{"formula": "Si0.5Ge0.5(100)-(2×1), with one H on each dimer atom", "case": "band of the Hf-Si stretch of Si bonded to three Ge and Hf (mixed with the motion of the slab's own bonds; one mode per cell) at the reacting site after the step Si-H* + HfCl4 → Si-HfCl3* + HCl, 1.2 nm² cell", "xc": "rev-vdW-DF2", "remark": "not checked against measurements; one random arrangement of the alloy; the product may have lower forms; less sure, as it couples to atoms that were held", "IR intensity per cell with the field normal to the surface [km/mol]": 5.4}